DFT results

When U2S3OCl4 in R3m, No. 160 is calculated with MS2, the effective mass of electrons is 5.12 m₀.

We ran r²SCAN on CaTlSbCl6 in P312, No. 149 (remark: doubtful) and found that its effective mass of electrons is 1.22 m₀.